Computed values

r2SCAN+rVV10 run on rhombohedral Sr2NBr(0001)/hexagonal MoSe2(0001) finished: W_sep = 0.173 J/m², shortest film–substrate distance = 3.59 Å, interface dipole barrier = -0.101 eV